Simulation summary

With DFT (PBE), we obtain for RuNiGe2 (P21, monoclinic) a formation energy per atom of -0.27 eV/atom.
Calculations on NbMo3Se8 (Pmm2, orthorhombic) with RPBE (remark: doubtful: it includes the strain energy of another functional's geometry) yield a formation energy per atom of -0.62 eV/atom.
With PBE+D3(BJ), we obtain for In2AlGaS3Se (Pm, monoclinic) (remark: doubtful: it includes the strain energy of another functional's geometry) a formation energy per atom of -0.66 eV/atom.
Calculations on an ultrathin sheet of ordered SiAs0.5P0.5 (Cm, monoclinic) (1-layer slab) with PBE+D3(BJ) yield a formation energy per atom of -0.02 eV/atom.
Calculations on CaIn2Si2 (P4mm, tetragonal) with TPSS (remark: doubtful: it includes the strain energy of another functional's geometry) yield a formation energy per atom of 0.06 eV/atom.
With rSCAN, we obtain for TaNbO5 (Pmc21, orthorhombic) (remark: doubtful: it includes the strain energy of another functional's geometry) a formation energy per atom of -2.92 eV/atom.
With DFT (PBEsol), we obtain for Sc2BiAlO6 (R3) a formation energy per atom of -2.80 eV/atom.
Calculations on TaRu (R-3m, rhombohedral) with MACE-MPA-0 (machine-learned potential) yield a formation energy per atom of -0.05 eV/atom.